Simulation summary

Formula & Case & Method & Remark & ¹⁷O quadrupolar coupling constant C_Q [MHz] \\
\hline
amorphous InGaZnO$_4$ & O atom (bonded to 1 In, 2 Ga and 1 Zn at 1.88 to 2.14 Å), undefected host, quenched structure no. 8 & HSE06 on r2SCAN geometries & such values missed their lab check; a learned potential made the glass & -2.00 \\